Simulation summary

* dissociation of Mo(NH3)(OH)* into Mo(NH3)* and OH* on Mo/N-terminated β-Mo2N(001): rev-vdW-DF2 stretched Mo-O bond length in the TS geometry (bond breaking) 3.04 angstrom, magnitude of the TS imaginary frequency with the slab atoms held fixed 100 cm-1, net Bader charge of the adsorbate at the transition state -0.32 e, E_ZPE(TS) − E_ZPE(IS) -0.04 eV
* the reaction MoO2Br2* → MoOBr2* + O* on Mo(110) precovered with 10.7 O per nm², 1.12 nm² cell: rev-vdW-DF2 (remark: the layer has a lower arrangement that the search missed; the saddle has no imaginary mode on a rigid slab; the layer rearranges into a higher form than its reference, and a lower one may exist; an earlier saddle may be higher) stretched Mo-O bond length in the TS geometry (bond breaking) 2.94 angstrom, net Bader charge of the adsorbate at the transition state -1.79 e, E_ZPE(TS) − E_ZPE(IS) -0.02 eV